VTaO4 (100) surface in #119, d_slab = 7.7 Å by DFT-PBEsol → mean distance to the nearest neighbour 1.912 Å, distance between the film's outermost nuclei 6.285 Å, shortest distance between two atoms 1.834 Å
TaP (11-20) surface in #187, d_slab = 13.1 Å by DFT-PBEsol → mean distance to the nearest neighbour 2.489 Å, distance between the film's outermost nuclei 11.59 Å, shortest distance between two atoms 2.444 Å
ordered Sc0.5In0.5N (11-20) surface in #166, d_slab = 14.8 Å by DFT-r2SCAN → mean distance to the nearest neighbour 2.200 Å, distance between the film's outermost nuclei 12.95 Å, shortest distance between two atoms 2.074 Å
SrCu2As2 (101) surface in #139, d_slab = 11.6 Å by DFT-PBEsol → mean distance to the nearest neighbour 2.544 Å, distance between the film's outermost nuclei 10.57 Å, shortest distance between two atoms 2.322 Å
Fe2Co3 (001) surface in #139, d_slab = 14.2 Å by DFT-PBE → mean distance to the nearest neighbour 2.411 Å, distance between the film's outermost nuclei 12.56 Å, shortest distance between two atoms 2.369 Å
TiTaAl4 in Amm2, (010) surface, 3.9 Å film by DFT-PBEsol → mean distance to the nearest neighbour 2.732 Å, distance between the film's outermost nuclei 2.091 Å, shortest distance between two atoms 2.638 Å
Li2PdAl (110) surface in #216, d_slab = 8.6 Å by DFT-PBE → mean distance to the nearest neighbour 2.555 Å, distance between the film's outermost nuclei 6.774 Å, shortest distance between two atoms 2.478 Å
NiAs2, (001) thin film, approximately 9 Å thick, with Pd on the outermost Ni sites by DFT-PBEsol → mean distance to the nearest neighbour 2.350 Å, height between the outermost atoms 7.232 Å, distance from a replaced site to the nearest atom of the rest of the film 2.417 Å
NiIrSi2 (100) surface in #31, d_slab = 6.9 Å by DFT-r2SCAN → mean distance to the nearest neighbour 2.285 Å, distance between the film's outermost nuclei 5.037 Å, shortest distance between two atoms 2.221 Å
AlN, (10-10) thin film, approximately 8 Å thick, with In on the outermost Al sites by DFT-PBEsol → mean distance to the nearest neighbour 1.900 Å, height between the outermost atoms 6.593 Å, distance from a replaced site to the nearest atom of the rest of the film 2.070 Å
Ti2CoPtSi2 (010) surface in #11, d_slab = 5.6 Å by DFT-PBEsol → mean distance to the nearest neighbour 2.387 Å, distance between the film's outermost nuclei 4.210 Å, shortest distance between two atoms 2.258 Å
Ni, (0001) thin film, approximately 10 Å thick, with Au on the outermost Ni sites by DFT-PBEsol → mean distance to the nearest neighbour 2.443 Å, height between the outermost atoms 8.886 Å, distance from a replaced site to the nearest atom of the rest of the film 2.832 Å